Computed values

[SevenNet-0 (machine-learned potential)] Ca6SnGeO2 (space group Fm-3m): ΔE_f = -1.63 eV atom⁻¹
[GGA-PBEsol] hafnium tungsten oxide HfWO4 (space group Cmmm), (100)-oriented surface, 13.5 Å film: mean nearest-neighbour distance = 1.968 Å, film thickness (nucleus to nucleus) = 13.25 Å, minimum interatomic distance = 1.885 Å
[r²SCAN] Si2CGe (space group R3m), (11-20)-oriented surface, 5.1 Å film: electron work function = 4.93 eV
[PET-OMat-S (machine-learned potential)] Heusler MnCo2Si (space group Fm-3m), neutral silicon monovacancy (V_{Si}), 32-atom cell, from the pure elements: energy of formation = 3.24 eV
[mBJ] AlBN2 (space group Cm, No. 8), substitutional Zn impurity at the B site (site 3 of 3), 16.7% Zn-doped (remark: doubtful): total magnetic moment per cell = 1 Bohr magnetons
[GGA-PBEsol] Ni2SSe (space group P-6m2): mean atomic volume = 13.8 Å³/atom
[PET-MAD-S 1.6 (machine-learned potential)] SrPd2AsP (space group I4mm), neutral phosphorus monovacancy (V_{P}), 25-atom cell, from the pure elements: energy of formation = 1.58 eV
[LDA] Fe-Ni-Au compound Fe3Ni2Au3 (space group P2/m): mean atomic volume = 12.9 Å³/atom
[r²SCAN+D3(BJ)] alpha-tin monoxide (space group P4/nmm), nitrogen dopant on an oxygen site (N_{O}), 1 in 16: density of states N(E) averaged over approximately E_F ± 0.4 eV = 0.083 states/eV per atom
[GGA-PBEsol] Cs2Ni3P2I2 (space group Fmm2), copper dopant on a nickel site (Cu_{Ni}) (site 2 of 2), 8.33% Cu: total magnetic moment per cell = 1.002 Bohr magnetons, maximum site-projected spin moment = 0.120 Bohr magnetons
[LDA] vanadium cobalt silicide VCoSi (space group F-43m): reciprocal of the direction-averaged inverse hole effective mass = 0.659 m_e
[HSE06] magnesium cadmium zinc oxide Mg2CdZn3O6 (space group P3m1), neutral oxygen monovacancy (V_{O}) (site 2 of 6), 48-atom cell: computed largest eigenvalue gap in the neighborhood of the Fermi level = 1.871 eV, computed highest occupied to lowest unoccupied eigenvalue gap = 1.871 eV